| Compound | Space group | Case | Method | Remark | Substitution energy [eV] |
|---|---|---|---|---|---|
| TaZr2TiSe8 | C2/m | Br_Se center (site 1 of 4), site fraction 1/16 | optB88-vdW | - | -0.43 |
| TlAuS2 | P4/mbm | Ni_Au center, site fraction 1/8 | hybrid DFT (HSE06) | doubtful: it includes the strain energy of another functional's geometry | -0.35 |
| Cd5HgSe6 | P31m | Zn substituting for Cd (site 2 of 2), 1 in 15 | DFT-PBEsol | - | -0.13 |
| Y5Si3 | P63/mcm | Be substituting for Si, 1 in 18 | PET-MAD-S 1.6 (machine-learned potential) | - | 2.34 |
| WTa2Zr2C5 | C2/m | Ti_Zr center, site fraction 1/6 | DFT-PBEsol | - | 0.22 |
| NaO2Cl | C2/c | Se_Cl center, site fraction 1/6 | r2SCAN+D3(BJ) | - | -1.70 |
| hexagonal WSi2 | P6222 | Sb substituting for Si, 1 in 18 | WC | doubtful: it includes the strain energy of another functional's geometry | 3.21 |
| Al3Zr12Mg | P4/mmm | Sn_Al center (site 1 of 2), site fraction 1/6 | MS0 | doubtful: it includes the strain energy of another functional's geometry | -0.52 |